a-HfAl₂O₅, reaction Hf-O + NH3 → Hf-NH2 + H-O of one molecule with one Hf-O bond, reaction product at a typical 2 Å bond, attacked Hf 7-fold coordinated by O, leaving O bound to 1 Al and 2 Hf at 103° and 121° to the bond by r²SCAN+rVV10 (remark: a learned potential made the glass; other bonds change too; the attacked bond doesn't fully break) => Bader charge of the attacked Hf 2.61 e, Bader charge of the leaving O -1.43 e, Bader charge of the molecule's N -1.51 e, Bader charge of the transferred H 0.64 e
a-HfSiO₄, reaction Hf-O + CH3OH → Hf-OCH3 + H-O of one molecule with one Hf-O bond, molecule placed beside a representative 2.11 Å Hf–O bond prior to reaction, attacked Hf with 6 O neighbours, leaving O with 1 Si and 2 Hf at 92°, 135° to the bond by r²SCAN+rVV10 (remark: a learned potential made the glass) => Bader charge of the attacked Hf 2.69 e, Bader charge of the leaving O -1.49 e, Bader charge of the molecule's O -1.22 e, Bader charge of the transferred H 0.66 e
a-HfO₂, reaction Hf-O + H2S → Hf-SH + H-O of one molecule with one Hf-O bond, TS for attack on Hf at one typical site: 2.01 Å bond, Hf with 5 O neighbors, leaving O with 3 Hf neighbors, angles to the bond 104° and 137° by r²SCAN+rVV10 (remark: a learned potential made the glass; other bonds change too; the attacked bond doesn't fully break) => Bader charge of the attacked Hf 2.57 e, Bader charge of the leaving O -1.28 e, Bader charge of the molecule's S -0.27 e, Bader charge of the transferred H 0.30 e
amorphous Hf2Si2O5N2, reaction Hf-O + HCl → Hf-Cl + H-O of one molecule with one Hf-O bond, at one 1.96 Å bond picked for a low product, with the attacked Hf bonded to 6 O, and the leaving O to 2 Hf at an angle of 147° to the bond, in the product by r²SCAN+rVV10 (remark: a learned potential made the glass; other bonds change too; the molecule splits at another bond first; the attacked bond doesn't fully break) => Bader charge of the attacked Hf 2.64 e, Bader charge of the leaving O -1.32 e, Bader charge of the molecule's Cl -0.67 e, Bader charge of the transferred H 0.65 e